First-principles data

We ran r²SCAN+D3(BJ) on Ga8TeSe5S2 (space group Pm, No. 6) and found that its unit-cell parameter a is 6.485 angstrom, its b-axis length is 3.755 angstrom and its c is 16.21 angstrom.
We ran GGA-PBEsol on Zr_{Gd} (3-fold site) in Gd3CI3 (space group P2_1/m, No. 11) (1 in 12) and found that its unit-cell parameter a is 8.528 angstrom, its b-axis length is 3.858 angstrom, its c is 11.61 angstrom, its average nearest-neighbor distance at the 3-coordinate dopant site is 2.385 angstrom and its ΔV_atom/V_atom is -1.247 %.
We ran HSE06 hybrid DFT on ZnO (space group I4/m, No. 87) and found that its unit-cell parameter a is 8.238 angstrom, its c is 3.371 angstrom, its ρ is 4.726 g cm⁻³, its nearest-neighbor distance averaged over all atoms is 1.912 angstrom and its shortest interatomic distance is 1.912 angstrom. As measured, ZnO (P63mc) has a density of 5.606 g/cm³ (bulk).
We ran GGA-PBEsol on a (100)-oriented film of SrMgAg (about 8 Å thick (on the ordered crystal's own axes)) and found that its unit-cell parameter a is 4.726 angstrom, its b-axis length is 8.869 angstrom, its nearest-neighbor distance averaged over all atoms is 2.908 angstrom and its separation of the outermost nuclei along the surface normal is 6.592 angstrom.